SiH4 adsorption on fluorinated rutile-phase TiO2(110) (5.2 F_t and 5.2 F_br per nm²), coverage 0.87 × 10¹⁴ cm⁻², molecular state by r2SCAN+rVV10 (remark: the surface is metastable, as it has a lower form; at best metastable, as a reacted form is lower in r2SCAN+rVV10) → smallest interatomic distance between non-bonded adsorbate Si and surface F atoms 3.08 Å, largest change in Si–H bond distance upon adsorption 0.002 Å
trisilylamine adsorbed on fluorinated α-Al2O3(0001), with 15.3 bridging F per nm², coverage 0.73 per nm², intact by r2SCAN+rVV10 → smallest interatomic distance between non-bonded adsorbate Si and surface F atoms 3.22 Å
SiHMe3 adsorbed on Si(100)-(2×1), with one F on each dimer atom, coverage 0.85 × 10¹⁴ cm⁻², molecular state by r2SCAN+rVV10 (remark: at best metastable, as a reacted form is lower in r2SCAN+rVV10) → smallest interatomic distance between non-bonded adsorbate Si and surface F atoms 3.23 Å, largest change in Si–H bond distance upon adsorption 0.025 Å
SiH4 on a TiN(111) slab whose next N layer is fully exchanged for F, coverage 1.08 × 10¹⁴ cm⁻², molecular state by r2SCAN+rVV10 (remark: an idealized termination) → smallest interatomic distance between non-bonded adsorbate Si and surface F atoms 3.02 Å, largest change in Si–H bond distance upon adsorption 0.001 Å